Computed values

formula	symmetry	case	functional	remark	theoretical band gap [eV]	expt.
ZnTe	#181	+2.25% uniaxial strain along [0001]	DD-RSH-CAM	-	1.45	unstrained ZnTe (F-43m): band gap = 2.26 eV (bulk)
CuRhAs	#216	-	vdW-DF2	-	0.00	-
AlGaBSb3	#44	-	revM06	-	1.92	-
TaMo5	Cmmm	-	HSEsol	-	0.00	-
InNa5O4	#12	-	vdW-DF-cx	-	0.85	-
monoclinic Ga2O3	-	-	GW (G₀W₀@r2SCAN)	-	4.55	band gap = 4.9 eV (monoclinic)
PtRuMoNb	#40	-	SG4	-	0.00	-
AgCuZr4	#123	on the lattice of Zr4AuAg	rMS-RPBEl	-	0.00	-
MgCa2Se3	#164	-	HSE06	-	3.18	-
Ge13C	I-4m2	-2% biaxial strain in the (001) plane	PBEsol	-	0.00	-
BeMg3SeTeS2	Cm	-1.6% uniaxial strain along [010]	GLLB-SC	-	4.47	-
ilmenite-type ZnSiO3	#148	-	DD-RSH-CAM	-	7.87	-
ilmenite-type ZnTiO3	R-3	-	GLLB-SC	-	5.23	band gap = 3.06 eV
BiNaF6	#148	-	PBE0@PBE	-	6.07	-
La6As3P	#8	+1% uniaxial strain along [100]	HISS	-	0.00	-
CdGa4Bi4Te	R3m	-	M06-SX	-	0.00	-
Ag3Pt2Sr	#191	-	r²SCAN	-	0.00	-
Pb4MgSe2S3	#44	-	PBE0	-	1.40	-
ZnMnSe2	#115	-	SCAN+rVV10	not the ground state	0.90	-
WSb2	I4/mcm	-	OFR2	-	0.00	-
CrTi2	#63	-	TPSS	-	0.00	-
Al5P4Sb	#160	+0.5% biaxial strain in the (0001) plane	HSE06	-	0.62	-
AuS2Cl	C2221	-	DSH	-	2.02	-
GaVO4	P2/c	on the lattice of InVO4	TPSSh	-	2.47	-